compound & case & method & remark & harmonic wavenumber (intensity-weighted mean) [cm-1] \\
\hline
low-cristobalite SiO2(101) (single-silanol coverage: 4.9 nm⁻²) & band of the Si-O stretch of OH bonded to Si (mixed with the bend of OH bonded to Si; motion of the slab's own bonds; 7 modes per cell) at the reacting site after the step O-MoOCl3* + NH3 → O-MoOCl2(NH2)* + HCl (earlier: MoOCl4 binds at O-H and loses Cl as HCl), 1.6 nm² cell & DFT (PBEsol) & such values missed their lab check in r2SCAN+rVV10; the product may have lower forms & 892 \\